* NaYAgScO₄ (No. 11), He interstitial (Heᵢ): DFT (r2SCAN) (remark: in a cell of 32 atoms) binding energy of one added He atom -0.99 eV, volume that one added He atom takes up 6.6 Å³
* Sc₆Ta₃C₈ (No. 162), He interstitial (Heᵢ): DFT (r2SCAN) (remark: in a cell of 17 atoms) binding energy of one added He atom -0.81 eV, volume that one added He atom takes up 2.5 Å³
* Zr₅Sn₃N (No. 193), He interstitial (Heᵢ): DFT (r2SCAN) binding energy of one added He atom -3.04 eV, volume that one added He atom takes up 8.3 Å³, change of the cell's net moment with one He atom added 0.00 μB
* NaNbN2 (R32), interstitial He: DFT (r2SCAN) binding energy of one added He atom -0.06 eV, volume that one added He atom takes up 1.0 Å³, change of the cell's net moment with one He atom added 0.00 μB
* RbAlTaO₃F₃ (No. 46), He interstitial (Heᵢ): DFT (r2SCAN) (remark: in a cell of 18 atoms) binding energy of one added He atom -0.26 eV, volume that one added He atom takes up 3.4 Å³
* Nb3S4 (P-1), interstitial He: r2SCAN+rVV10 binding energy of one added He atom -0.93 eV, volume that one added He atom takes up 5.5 Å³, change of the cell's net moment with one He atom added 0.03 μB
* Lu₂Nb₃N (No. 129), He interstitial (Heᵢ): DFT (r2SCAN) binding energy of one added He atom -1.98 eV, volume that one added He atom takes up 4.9 Å³, change of the cell's net moment with one He atom added -2.32 μB
* Sc6Ti3C8 (P-31m), interstitial He: DFT (r2SCAN) binding energy of one added He atom -0.71 eV, volume that one added He atom takes up 2.2 Å³, change of the cell's net moment with one He atom added 0.00 μB
* KLaTiO₄ (No. 129), He interstitial (Heᵢ): DFT (r2SCAN) binding energy of one added He atom -0.50 eV, volume that one added He atom takes up 5.2 Å³, change of the cell's net moment with one He atom added 0.00 μB
* Zr₈C₂O (No. 12), He interstitial (Heᵢ): DFT (r2SCAN) binding energy of one added He atom -2.19 eV, volume that one added He atom takes up 4.3 Å³, change of the cell's net moment with one He atom added 0.00 μB
* Th₂RhP (No. 63), He interstitial (Heᵢ): DFT (r2SCAN) binding energy of one added He atom -1.75 eV, volume that one added He atom takes up 5.5 Å³, change of the cell's net moment with one He atom added 0.00 μB
* CaSc2Pt3 (P4/mmm), interstitial He: DFT (r2SCAN) binding energy of one added He atom -2.11 eV, volume that one added He atom takes up 9.9 Å³, change of the cell's net moment with one He atom added 0.00 μB
* Nb₆AsS₇ (No. 174), He interstitial (Heᵢ): DFT (r2SCAN) binding energy of one added He atom -0.02 eV, volume that one added He atom takes up 0.4 Å³, change of the cell's net moment with one He atom added 0.00 μB
* Ir₄Cu₂Ga₉ (No. 157), He interstitial (Heᵢ): DFT (r2SCAN) (remark: in a cell of 15 atoms) binding energy of one added He atom -1.04 eV, volume that one added He atom takes up 3.4 Å³
* AgTaO₃ (No. 62), He interstitial (Heᵢ): DFT (r2SCAN) (remark: in a cell of 20 atoms) binding energy of one added He atom -1.43 eV, volume that one added He atom takes up 5.3 Å³
* NaAlSiO₄ (No. 82), He interstitial (Heᵢ): DFT (r2SCAN) (remark: in a cell of 14 atoms, with one Na atom pushed out of its site) binding energy of one added He atom -0.21 eV, volume that one added He atom takes up 5.0 Å³
* Ba₂LaBiO₆ (No. 14), He interstitial (Heᵢ): DFT (r2SCAN) (remark: in a cell of 20 atoms) binding energy of one added He atom -0.94 eV, volume that one added He atom takes up 4.4 Å³
* Ta₃Si₂ (No. 121), He interstitial (Heᵢ): DFT (r2SCAN) (remark: in a cell of 15 atoms) binding energy of one added He atom -1.41 eV, volume that one added He atom takes up 2.5 Å³
* ZrPtGe (No. 62), He interstitial (Heᵢ): DFT (r2SCAN) (remark: in a cell of 24 atoms) binding energy of one added He atom -3.18 eV, volume that one added He atom takes up 6.6 Å³
* Ni₇PtSi₈ (No. 2), He interstitial (Heᵢ): DFT (r2SCAN) binding energy of one added He atom -3.47 eV, volume that one added He atom takes up 6.7 Å³, change of the cell's net moment with one He atom added 0.00 μB
* HfAs2 (Pnma), interstitial He: DFT (r2SCAN) binding energy of one added He atom -2.53 eV, volume that one added He atom takes up 6.6 Å³, change of the cell's net moment with one He atom added 0.00 μB
* Nb₉Ga₄C₈ (No. 166), He interstitial (Heᵢ): DFT (r2SCAN) binding energy of one added He atom -1.30 eV, volume that one added He atom takes up 3.1 Å³
* Al₄CO₄ (No. 36), He interstitial (Heᵢ): DFT (r2SCAN) binding energy of one added He atom -0.31 eV, volume that one added He atom takes up 1.2 Å³, change of the cell's net moment with one He atom added 0.00 μB
* Cs₃W₂Si₂N₈ (No. 122), He interstitial (Heᵢ): DFT (r2SCAN) binding energy of one added He atom 0.02 eV, volume that one added He atom takes up 0.5 Å³, change of the cell's net moment with one He atom added 3.43 μB
* WNi₃P₁₂ (No. 148), He interstitial (Heᵢ): DFT (r2SCAN) binding energy of one added He atom -0.20 eV, volume that one added He atom takes up 1.0 Å³, change of the cell's net moment with one He atom added 0.03 μB
* BaZr4N6 (P21/m), interstitial He: DFT (r2SCAN) binding energy of one added He atom -0.25 eV, volume that one added He atom takes up 1.5 Å³, change of the cell's net moment with one He atom added 0.00 μB
* Sc₆Os₆Ga₁₆Sn (No. 225), He interstitial (Heᵢ): DFT (r2SCAN) binding energy of one added He atom -0.61 eV, volume that one added He atom takes up 8.1 Å³, change of the cell's net moment with one He atom added 0.00 μB
* BiGaO₄ (No. 65), He interstitial (Heᵢ): DFT (r2SCAN) binding energy of one added He atom -1.56 eV, volume that one added He atom takes up 2.3 Å³, change of the cell's net moment with one He atom added 0.00 μB
* MgHf4Nb6Sn4C8 (R-3m), interstitial He: DFT (r2SCAN) binding energy of one added He atom -1.52 eV, volume that one added He atom takes up 4.0 Å³, change of the cell's net moment with one He atom added 0.00 μB
* CaNi₉Al₉ (No. 160), He interstitial (Heᵢ): DFT (r2SCAN) (remark: in a cell of 57 atoms) binding energy of one added He atom -0.78 eV, volume that one added He atom takes up 3.8 Å³
* SrNi₇Al₈ (No. 160), He interstitial (Heᵢ): DFT (r2SCAN) (remark: in a cell of 48 atoms) binding energy of one added He atom -0.53 eV, volume that one added He atom takes up 0.9 Å³
* Sc6Nb3C8 (P-31m), interstitial He: DFT (r2SCAN) binding energy of one added He atom -0.74 eV, volume that one added He atom takes up 2.6 Å³, change of the cell's net moment with one He atom added -0.86 μB